Relaxed structures from a DFT study of the reaction Si2Cl6* → 2 SiCl3* on Si-terminated NiSi2(111) precovered with 5.2 CH2CHCH2 per nm²

They can include metastable forms and reference structures, such as a clean host or a free molecule. Learned potentials proposed many of the starting structures, and made any amorphous part.

A slab (C18H30Ni36Si72), relaxed in rev-vdW-DF2 with the first 54 atoms held:
156
Lattice="11.5344 0 0 -5.7672 9.9891 0 0 0 32.5" pbc="T T F"
Si 0 2.22 6
Si 3.845 2.22 6
Si 7.69 2.22 6
Si -1.922 5.55 6
Si 1.922 5.55 6
Si 5.767 5.55 6
Si -3.845 8.879 6
Si 0 8.879 6
Si 3.845 8.879 6
Ni 1.922 1.11 6.785
Ni 5.767 1.11 6.785
Ni 9.612 1.11 6.785
Ni 0 4.44 6.785
Ni 3.845 4.44 6.785
Ni 7.69 4.44 6.785
Ni -1.922 7.769 6.785
Ni 1.922 7.769 6.785
Ni 5.767 7.769 6.785
Si 0 0 7.57
Si 3.845 0 7.57
Si 7.69 0 7.57
Si -1.922 3.33 7.57
Si 1.922 3.33 7.57
Si 5.767 3.33 7.57
Si -3.845 6.659 7.57
Si 0 6.659 7.57
Si 3.845 6.659 7.57
Si 1.922 1.11 9.139
Si 5.767 1.11 9.139
Si 9.612 1.11 9.139
Si 0 4.44 9.139
Si 3.845 4.44 9.139
Si 7.69 4.44 9.139
Si -1.922 7.769 9.139
Si 1.922 7.769 9.139
Si 5.767 7.769 9.139
Ni 0 0 9.924
Ni 3.845 0 9.924
Ni 7.69 0 9.924
Ni -1.922 3.33 9.924
Ni 1.922 3.33 9.924
Ni 5.767 3.33 9.924
Ni -3.845 6.659 9.924
Ni 0 6.659 9.924
Ni 3.845 6.659 9.924
Si 0 2.22 10.709
Si 3.845 2.22 10.709
Si 7.69 2.22 10.709
Si -1.922 5.55 10.709
Si 1.922 5.55 10.709
Si 5.767 5.55 10.709
Si -3.845 8.879 10.709
Si 0 8.879 10.709
Si 3.845 8.879 10.709
Si -1.89 3.328 12.287
Si 1.923 3.33 12.275
Si 5.791 3.333 12.27
Si -3.8 6.642 12.295
Si 0.015 6.631 12.297
Si 3.871 6.635 12.294
Si -1.868 9.949 12.281
Si -5.733 9.952 12.299
Si 1.967 9.961 12.277
Ni 0.02 2.2 13.037
Ni 3.853 2.212 12.97
Ni 7.712 2.225 13.011
Ni -3.775 8.858 13.045
Ni -1.904 5.521 13.102
Ni 1.933 5.543 13.066
Ni 5.815 5.533 13.062
Ni 0.08 8.835 13.072
Ni 3.864 8.834 13.06
Si 5.783 1.101 13.72
Si 3.863 4.431 13.748
Si 1.951 1.09 13.776
Si 9.625 1.086 13.778
Si 5.826 7.768 13.815
Si 0.018 4.423 13.9
Si 7.732 4.431 13.904
Si -1.857 7.738 13.896
Si 1.98 7.725 13.987
Si 3.86 2.202 15.315
Si 0.042 2.123 15.439
Si 7.7 2.195 15.363
Si 1.897 5.545 15.523
Si 5.856 5.541 15.48
Si -3.704 8.849 15.48
Si 3.94 8.824 15.498
Si 0.117 8.866 15.453
Si -1.855 5.516 15.598
Ni 1.983 1.088 16.038
Ni 5.747 1.129 15.954
Ni 9.606 1.065 16.031
Ni 3.885 4.449 15.975
Ni 5.901 7.782 16.064
Ni 0.056 4.289 16.197
Ni 7.682 4.331 16.221
Ni -1.764 7.758 16.191
Ni 2.061 7.717 16.369
Si 2.072 3.271 16.81
Si 0.041 0.021 16.935
Si 3.883 0.038 16.893
Si 7.662 0.076 16.853
Si -1.847 3.246 16.881
Si 5.635 3.294 16.887
Si 4.04 6.567 16.951
Si -3.747 6.679 16.992
Si 0.03 7.361 17.638
H 7.621 2.155 17.757
C 7.613 3.202 18.095
C 0.388 4.392 18.279
H 5.684 5.934 18.467
C 2.218 7.803 18.454
C 1.794 3.894 18.571
C 6.248 3.374 18.71
C 8.996 3.385 18.665
H -0.299 3.663 18.721
H 2.498 4.712 18.747
H 3.105 8.411 18.691
C 1.207 9.986 18.663
C 0.275 0.48 18.804
H 6.083 0.628 18.753
H 0.464 1.566 18.804
C 0.053 5.789 18.768
C 4.764 6.45 18.769
H -2.491 6.165 18.919
C -3.488 6.622 18.916
H 2.339 6.827 18.921
C 0.935 8.511 18.891
H 5.072 7.472 19.02
H -4.532 9.982 19.043
H -2.357 4.355 19.133
H 6.093 4.335 19.201
H -0.958 5.78 19.204
H -2.722 8.642 19.337
H 7.743 0.351 19.375
H 5.938 2.56 19.385
H 9.275 2.576 19.361
H 1.872 3.174 19.401
H 7.372 5.902 19.398
H 0.709 6.048 19.619
C -3.412 7.873 19.712
C 10.8 0.134 19.84
H 4.625 9.109 19.821
H 4.139 4.672 19.912
H 0.661 8.305 19.946
C 4.192 5.764 19.957
C 10.397 0.947 20.824
H -0.743 1.961 20.927
C -4.072 8.083 20.857
C 3.797 6.361 21.091
H 3.831 7.447 21.215
H 6.774 7.338 21.266
H -3.957 9.011 21.419
H 9.673 0.621 21.574
H 3.423 5.781 21.934
